Compound & System & Theory & r(F–Al) for the extra bond linking the two reactants [Å] & Mayer bond order for the additional inter-reactant F-Al bond & Hirshfeld charge of the first reactant fragment [e] & sum of atomic spin populations over the first reactant \\
\hline
the reactant complex of the gas-phase ligand exchange IrH3F3 + AlH3 → IrH4F2 + AlH2F & quartet & ωB97X-D3(BJ) & 1.82 & 0.62 & -0.09 & 2.03 \\